[r²SCAN+rVV10 with HSE06 band edges] W(111) [Im-3m]/MgAl2C2(0001) [P-3m1] (remark: this method failed a lab check: a barrier's change between two metals on one substrate): Schottky barrier to the conduction band = 0.95 eV, Schottky barrier to the valence band = 1.57 eV
[r²SCAN with HSE06 band edges] WIr/GaN(10-10) interface (remark: this method failed its lab check): Schottky barrier to the conduction band = 1.05 eV, Schottky barrier to the valence band = 2.10 eV
[r²SCAN with HSE06 band edges] ScB2/Ge(110) interface (remark: this method failed its lab check): Schottky barrier to the conduction band = 0.49 eV, Schottky barrier to the valence band = 0.16 eV
[r²SCAN+rVV10 with HSE06 band edges] Tc(10-10) [P63/mmc]/CoAsS(010) [Pca21] (remark: this method failed a lab check: a barrier's change between two metals on one substrate): Schottky barrier to the conduction band = 0.69 eV, Schottky barrier to the valence band = 1.09 eV
[r²SCAN+rVV10 with HSE06 band edges] ML WS2 on a Cu(111) electrode (remark: this method failed a lab check: a barrier's change between two contacts, against spectra): Schottky barrier to the conduction band = 0.548 eV, Schottky barrier to the valence band = 1.518 eV
[r²SCAN with HSE06 band edges] NbGa3/BAs(001) interface (remark: this method failed its lab check): Schottky barrier to the conduction band = 1.19 eV, Schottky barrier to the valence band = 0.57 eV
[r²SCAN with hybrid band edges] GaN covered by a-Zn0.8Hf0.2O1.2 (remark: a learned potential made the glass; this method failed a lab check: barrier for electrons): band offset CBM(Zn0.8Hf0.2O1.2) − CBM(GaN) = -0.004 eV
[r²SCAN with HSE06 band edges] HfH2/4H-SiC(000-1) interface (remark: this method failed its lab check): Schottky barrier to the conduction band = 1.68 eV, Schottky barrier to the valence band = 1.46 eV
[r²SCAN+rVV10 with HSE06 band edges] P63/mmc TiSe(10-10) on Fm-3m MgO(100) (remark: this method failed a lab check: a barrier's change between two metals on one substrate): Schottky barrier to the conduction band = 4.48 eV, Schottky barrier to the valence band = 2.22 eV
[r²SCAN with HSE06 band edges] TiNi2Ga/Ga2AsSb(001) interface (remark: this method failed its lab check): Schottky barrier to the conduction band = 0.05 eV, Schottky barrier to the valence band = 0.36 eV
[r²SCAN with hybrid band edges] 3C-SiC covered by a-Hf0.8Ti0.2O1.45N0.36 (remark: a learned potential made the glass; this method failed its lab check): band offset CBM(Hf0.8Ti0.2O1.45N0.36) − CBM(3C-SiC) = 1.629 eV, band offset VBM(3C-SiC) − VBM(Hf0.8Ti0.2O1.45N0.36) = 0.621 eV
[r²SCAN+rVV10 with HSE06 band edges] Pm-3m NbIr3(100) on Fm-3m AgBr(100) (remark: this method failed a lab check: a barrier's change between two metals on one substrate): Schottky barrier to the conduction band = 1.03 eV, Schottky barrier to the valence band = 0.91 eV